Calculated properties

## hafnium vanadium nitride Hf₂VN₃ (P-3m1, No. 164), -1.2% biaxial strain in the (11-20) plane
LAK results
calculated bandgap: 0.00 eV

## CaZrO₃ (calcium zirconium trioxide) (Pnma, No. 62), on the lattice of CrZrO3
HSEsol results
calculated bandgap: 5.13 eV

## magnesium aluminum hafnium nitride MgAl₄HfN₆ (Cm, No. 8)
PBE0@PBE results
calculated bandgap: 5.76 eV

## SiO₂ (silicon(IV) oxide) (Cc, No. 9), -1.2% uniaxial strain along [010]
HSE06@PBE results
calculated bandgap: 7.56 eV
experiment: unstrained SiO2 (phase not stated): band gap 9.0 eV (300 K)

## Co₂Pt₂SiGe (Pm, No. 6)
r2SCAN results
calculated bandgap: 0.00 eV

## sodium platinum carbide Na₂PtC₂ (P-3m1, No. 164)
PBEsol results
calculated bandgap: 0.27 eV

## ScN (scandium(III) nitride) (P-6m2, No. 187)
HSE06 results
calculated bandgap: 0.92 eV
experiment: ScN (Fm-3m): band gap 0.9 eV

## scandium gallium nitride ScGaN₂ (R3m, No. 160)
PBEsol results
calculated bandgap: 1.97 eV

## CsMgF3 (Pm-3m), +3% uniaxial strain along [111]
r2SCAN results
calculated bandgap: 7.83 eV

## Cu₂O (red copper oxide) (Pn-3m, No. 224)
WC results
calculated bandgap: 0.56 eV
experiment: band gap 2.1 eV (298 K)

## LaAlO3 (P3m1)
SCAN results
calculated bandgap: 1.85 eV
experiment: LaAlO3 (perovskite): band gap 5.6 eV (d-state bandgap)

## barium lead tin oxide BaPbSn₂O₆ (P4/mmm, No. 123), -0.8% biaxial strain in the (001) plane
HSE06@PBE results
calculated bandgap: 2.48 eV

## Pd₂GeIn (C222, No. 21)
PBEsol results
calculated bandgap: 0.00 eV

## MoS₂ (moly disulfide), 2D sheet
PBE+rVV10L results
calculated bandgap: 0.00 eV

## cesium sodium tin nitride CsNaSnN₂ (P-4m2, No. 115)
PBEsol results
calculated bandgap: 0.00 eV

## tantalum vanadium oxide Ta₃VO₁₀ (Amm2, No. 38), +4.5% shear strain between [001] and [100]
PBEsol results
calculated bandgap: 1.95 eV

## indium aluminum nitride In₅AlN₆ (R3, No. 146)
HSEsol results
calculated bandgap: 1.13 eV

## InSe (indium(II) selenide), 2D sheet, -0.75% biaxial strain in its plane
HSE06@PBE results
calculated bandgap: 2.56 eV

## BiSb₃SeTe₅ (Cm, No. 8), -3% biaxial strain in the (100) plane
HSE06 results
calculated bandgap: 0.00 eV

## tantalum titanium carbide Ta₃Ti₃C₄ (P3m1, No. 156)
PBE results
calculated bandgap: 0.00 eV

## Cd3Zn2S3Se2 (Cm)
HSE06@PBE results
calculated bandgap: 1.89 eV

## zincblende tin monocarbide (F-43m, No. 216)
HSE06@PBE results
calculated bandgap: 1.47 eV

## Hf₄In₂CN (P-3m1, No. 164)
LDA results
calculated bandgap: 0.00 eV

## zincblende indium monophosphide (F-43m, No. 216), -1% biaxial strain in the (001) plane
PBE0@PBE results
calculated bandgap: 2.03 eV
experiment: InP (F-43m): band gap 1.3 eV (p-type)